[DFT (r2SCAN)] monoclinic hafnium(IV) oxide (P2_1/c), silicon-carbon pair (Si_Hf–C_O), net charge -2, at the O lattice position having 4 Hf atoms 2.14 to 2.25 Å away: average Bader charge of 2 Hf atoms 2.9 Å from the defect center = 2.54 e, Bader charge on a single O atom at 3.1 Å from the defect centre = -1.29 e, Bader charge on a single O atom at 3.2 Å from the defect centre = -1.31 e, Bader charge on a single O atom at 3.5 Å from the defect centre = -1.36 e, Bader charge on a single O atom at 3.6 Å from the defect centre = -1.30 e, Bader charge on a single O atom at 3.8 Å from the defect centre = -1.36 e